Calculated properties

- ScLuO3 (space group R-3), (01-12) surface: r2SCAN+rVV10 ionization potential 5.19 eV
- FeSbO3 (space group Cmc21): r2SCAN+U largest atomic moment 3.79 μB, magnetisation 0.00 T, lead of parallel spins over the best other order -144 meV per magnetic atom